DFT results

crystal, symmetry, functional, Debye temperature from elastic constants [K]
TaIr, P4/mmm, PBEsol, 329.8